crystal, symmetry, case, functional, remark, result
"Si0.5Ge0.5(100), with OH on each dimer's Si and H on its Ge, on alternate sides of the row", -, "etch step (*Ge)2(*GeH)Si(OH) + H2O(g) + H2O(g) → (*Ge)(*GeH)Si(OH)2 + *GeH + H2O(g) (H2O breaking the Si-Ge back bond, with a second H2O as the proton's relay), at the Si that starts bonded to O at 1.66, Ge at 2.39, Ge at 2.39 and Ge at 2.46 Å, whose 2.39 Å bond breaks, 1.22 nm² cell", r²SCAN+rVV10, "its k-points omit Γ, so the gap may be too wide; one random arrangement of the alloy", "computed initial thin-slab band gap including surface states 1.49 eV; computed thin-slab energy gap at the reaction saddle point, taking surface states into account 1.34 eV; computed post-step slab gap (thin slab, incl. surface states, free of gaseous products) 1.62 eV"
Bi-for-Mo substitution in a freestanding 2H-phase MoSe₂ monolayer, -, -, HSE06, "r2SCAN+rVV10 and HSE06 give different structures; such sites, shapes and spins missed their lab check", "d_NN(Bi–Se), q = -2 2.76 Å; Bader charge of the Bi atom in charge state -2 1.14 e"
a-In–Ga–Zn–O with cation ratio In:Ga:Zn = 4:1:1, -, "In atom (bonded to 6 O; to 5 O without the defect; 2.67 Å from the defect) at interstitial H (charge +1; as a hydroxyl; nearest metals Ga at 2.7 Å, In at 2.7 Å, In at 2.8 Å, In at 2.9 Å and In at 3.0 Å)", r²SCAN, "such values missed their lab check, which had only other elements; a learned potential made the glass; includes a lasting rearrangement of the glass", ¹¹⁵In quadrupole coupling C_Q (eQV_zz/h) 238 MHz; EFG asymmetry parameter η 0.24
alpha-GeSe, -, "Nb substituting for Ge, each chemical potential set to the energy per atom of the pure element", r²SCAN+rVV10 with HSE06 band edges, not checked against measurements, energy of defect formation with the Fermi level at the gap centre 0.20 eV; equilibrium charge state for a mid-gap Fermi level 0.00 e
wurtzite-type GaN with magnesium substituted on 25% and tungsten on 8.33% of the cation sites, -, "zero pressure, single Ga₃₂Mg₁₂W₄N₄₈ SQS realization, lowest switching path found with all atoms free to move independently, 48 f.u.", HSE06 on r²SCAN+rVV10 geometries, -, computed bandgap (at the transition state) 1.25 eV
reaction SiH3N(CH3)2* → N(CH3)2* + SiH3* on Si-terminated CoSi2(111) precovered with 3.4 acac per nm², -, "1.49 nm² cell, acac: acetylacetonate", r²SCAN+rVV10//rev-vdW-DF2, "the same calculation in rev-vdW-DF2 missed its lab check on clean surfaces' barriers; the layer has a lower arrangement that the search missed; the surface itself rearranges; counts from the reactant's rearranged layer; the top may be too high, as its layer is in a higher form than the reactant's; it binds differently on the clean surface; the clean surface's cell may differ in width; the clean surface's value is doubtful", "change in apparent activation energy relative to the clean surface, both measured from the gas phase 1.68 eV"
Nb self-diffusion along the Σ5 (210)[001] symmetric tilt grain boundary in bcc Nb, -, -, r²SCAN, this method missed its lab check, activation energy for diffusion along [001] (including any defect formation energy) 0.66 eV
fluorinated bixbyite Y₂O₃(111) surface (3.1 bridging F/nm²), -, "Si atom (in C3H9Si; bonded to 3 C, and to O of the surface) of reacted SiMe3Cl (split into C3H9Si (on O) and Cl (on Y)), at a coverage of 0.52/nm²", r²SCAN ΔSCF on r²SCAN+rVV10 geometries, "its lab check passed, but had no case like this; other products may be lower", BE(Si 2p3/2) relative to E_vac of the surface prior to adsorption (single-line experimental calibration) 105.86 eV
YAG (Y3Al5O12), Ia-3d, Pd on Y's site, r²SCAN with HSE06 band edges, less sure for a partly filled d or f shell; the carriers may be the host's own; a charge may not be stable; the host's gap may be too narrow, transition level ε(+1/+2) measured from the VBM 0.59 eV; transition level ε(+1/+2) measured down from the CBM 5.66 eV
hexagonal 2H-MoSe₂ (P63/mmc) with Se sites 2.08% occupied by Ge (6.7×10²⁰ dopants/cm³), -, "layered bulk, periodic dopants (q = 0), undoped r2SCAN+rVV10 cell, w/o SOC", r²SCAN on r²SCAN+rVV10 geometries, not checked against measurements; the valence band edge is ill-defined, "computed mean energy of the Ge p level in the gap above the valence band edge 0.44 eV; computed lower bound of the Ge p defect band in the gap, referenced to the VB edge 0.38 eV; computed maximum energy of the Ge p level in the gap above the VBM 0.56 eV; occupancy of the Ge p level in the band gap 0.0 %; projected weight on Ge of the Ge p-orbital gap state 27 %"
a Ga vacancy near the interface of SiO2 on the polar faces of GaN, -, "5.9 Å into the GaN from interface 1, the Ga face, (0001), of GaN against SiO2, at a site bonded to 4 N", HSE06, one site in one model; the defect moves or rebonds away from this site, "net spin magnetic moment in charge state +3 0.00 μ_B; shortest distance between N atoms on opposite sides of the vacancy, charge state +3 1.26 Å"
bare Ta(110), -, "ordered monolayer of the sulfonic acid C8H18O3S (R-SO3H → RSO3* + ½ H2, R = octyl), 5.21 molecules per nm², 2 per cell", rev-vdW-DF2, this kind of calculation missed its lab check; such changes were mostly too negative, ΔΦ -2.68 eV